Calculated properties

Within an estimate of the branch point, GaAlN2 (gallium aluminum nitride) in #156 is found to have a charge neutrality level (CNL) measured from the top of the valence band of 2.27 eV.